According to r²SCAN+rVV10, a surface Mo atom (bonded to 10 Mo, and to O of the adsorbate; level with the adsorbate-free surface's top heavy atom; one of 3 alike) beside intact adsorbed tBuCOOH on pristine Mo(110) (coverage 0.89 per nm²) has a smallest bond length d(Mo–Mo) of 2.64 Å, an upper end of the Mo–Mo bond-length range of 3.17 Å and a Mo(surface)-O(adsorbate) bond distance of 2.19 Å.
According to r²SCAN + transition-state theory with r²SCAN vibrations, a native Si interstitial in YSi (space group Cmcm) (remark: this method missed its lab check on diffusion in compounds; a lower path may exist) has a log₁₀ of the defect's own diffusivity parallel to c (cm²/s, not multiplied by defect concentration) at 300 °C of -9.0.
According to r2SCAN, a Zn atom (bonded to 4 O; 3.91 Å from the defect) at an O vacancy holding one H (charge +1; as H on metal; the missing O was bonded to 1 Ga and 2 Zn; nearest metals Ga at 1.7 Å, Zn at 2.2 Å, Zn at 2.3 Å, Ga at 3.2 Å and Ga at 3.4 Å) in amorphous InGaZnO4 (a-InGaZnO4) (remark: not checked against measurements; a learned potential made the glass; without the cell's charged background, about 0.2 eV higher per unit of positive charge; with the core hole its sign may differ) has an initial-state contribution to the Zn 1s binding energy shift from the average over Zn atoms in the defect-free film of -0.37 eV and a ΔE_B(Zn 1s, initial state) with respect to the same site in the defect-free cell of 0.05 eV.
At the B2GP-PLYP-D3(BJ)//ωB97X-D3(BJ) level, the gas-phase dissociative ionization e⁻ + CFCl2Br → CFClBr⁺ + Cl + 2 e⁻ (remark: this method's mean absolute error is over its lab check's limit) shows a 0 K thermochemical threshold energy of 11.15 eV.
According to r2SCAN, a-HfO2/a-Al2O3 interface with a nearby oxygen vacancy (0.1 Å into the amorphous Al2O3 from interface 1, total charge 0, reaction: the O vacancy + H2 → 2 H on its cations) (remark: one path at one site in one model; may include a change elsewhere in the stack; not checked against measurements) has an energy of the final state with respect to the neutral site plus free H2 of -1.81 eV.
At the r²SCAN+rVV10 on r²SCAN geometries level, an interstitial Sn atom in amorphous hydrogenated silicon nitride, a-SiN:H, containing 20 at.% H (charge +3, Fermi level at mid-gap, mean over cells' lowest sites) (remark: not checked against measurements; the glass is a bond-switching model; charge or spin leaves the guest in some cells; the guest binds to a flaw of the glass in some cells) shows an incorporation energy with respect to bulk Sn of 5.26 eV and an incorporation energy relative to an isolated Sn atom of 1.87 eV.
At the LC-ωPBE-D3(BJ)/SMD//B3LYP-D4 level, the wet-etch reaction in which aqueous F⁻ breaks the Si-Si bond of silicon modeled as a SiH2(OH)-SiF3 cluster (3 further explicit waters, etchant at 1 mol/L, associative path) (remark: this method missed its lab check) shows a Gibbs energy of activation at 25 °C taken as the largest increase from the reactants or any preceding minimum of 36.3 kJ mol⁻¹ and a base-10 logarithm of the per-bond Eyring rate in s⁻¹ at 25 °C and an etchant concentration of 1 mol L⁻¹ of 6.4.
At the harmonic transition-state theory on r²SCAN+rVV10//rev-vdW-DF2 level, the reaction Al(EtCp)I2* → AlI2* + (EtCp)* on Al/Co-terminated CoAl(110) (remark: the same calculation in rev-vdW-DF2 missed its lab check on barriers; a bond is so stretched that an adsorbate may be little more than its pieces; the energy of spin polarization is rev-vdW-DF2's; the program warned about an electronic state; the barrier may be far too high, as the path may not begin at the reactant's lowest pose; the slab's lower magnetic state isn't used) shows a log10 of the forward rate constant in s⁻¹ at 200 °C of -4.0, a log10 of the forward rate constant in s⁻¹ at 300 °C of -0.9, a log10 of the forward rate constant in s⁻¹ at 400 °C of 1.4 and a 300 °C reverse rate constant per site at unit coverages, log10(k/s⁻¹) of 0.9.
According to LAK on r²SCAN geometries, a Zn atom (bonded to 4 O at 1.96 to 2.17 Å) in amorphous In-Zn-O with In:Zn = 1:3 (defect-free, quenched sample 1) (remark: such values missed their lab check; a learned potential made the glass) has a nuclear quadrupole coupling constant C_Q of ⁶⁷Zn of 46.2 MHz.
According to HISS, a N vacancy complexed with a Si antisite on the N site in β-Si3N4 (on the N site with 3 Si neighbours at a mean 1.73 Å and the N site with 3 Si neighbours at a mean 1.74 Å, net spin 1 μB at charge +1 and 0 μB at charge 0, in a metastable form at charge 0) (remark: such values missed their lab check) has an E_em^vert (e⁻ capture, initial q = +1) of 3.04 eV, an E_opt (vertical), electron photoionization to the conduction band from charge 0 of 5.08 eV, an E_em for hole capture at q = 0 (vertical, if radiative) of 1.55 eV and a vertical hole photoionization energy of the defect in charge state +1 of 3.59 eV.
At the ωB97M-V//ωB97X-D3(BJ) level, the gas-phase dissociative ionization e⁻ + Mo(CO)2(CNMe) → Mo(CO)(CNMe)⁺ + CO + 2 e⁻ (CNMe: methyl isocyanide) (remark: not checked against measurements; unsure, as CCSD(T) disagrees) shows a 0 K thermochemical threshold energy of 7.72 eV.
According to r²SCAN+rVV10, the reaction Hf(NMe2)4 → Hf(NMe2)3* + NMe2* (dissociative adsorption) on bare Al(111) surface (1.10 nm² cell) (remark: not checked against measurements) has an energy of adsorption before reaction, with negative values for bound states of -1.82 eV, an energy of reaction, from isolated reactants to product of -1.16 eV and an energy of the product at the best site found, relative to the separated reactants of -1.32 eV.